* C dangling bond with three Si back bonds near the interface of SiO₂ on 4H-SiC{0001} polar faces, 0.8 Å into the 4H-SiC from interface 2, the C face, (000-1), of 4H-SiC against SiO2, total charge +1, reaction: C-H → bare C + H in a nearby bond: HSE06 (remark: one path at one site in one model; the bonds that change differ from those named; this method missed its lab check) energy of the transition state relative to the neutral passivated site alone and a hole at the valence edge of 4H-SiC 3.19 eV, energy of the final state relative to the neutral passivated site alone and a hole at the valence edge of 4H-SiC 2.16 eV